Computed values

cobalt (Co) (P6$_{3}$/mmc), (0001)[1$\bar{1}$00] shear with a fixed superimposed hydrostatic pressure of 4 GPa, other stresses relaxed to their hydrostatic values, stress and strain in excess of the hydrostatic preload by PBEsol → length of the most stretched Co–Co bond at 0% shear strain 2.427 Å, length of the most stretched Co–Co bond at 1.4% shear strain 2.444 Å, length of the most stretched Co–Co bond at 3.5% shear strain 2.473 Å, length of the most stretched Co–Co bond at 7% shear strain 2.538 Å, length of the most stretched Co–Co bond at 8.8% shear strain 2.584 Å, length of the most stretched Co–Co bond at 9.5% shear strain 2.608 Å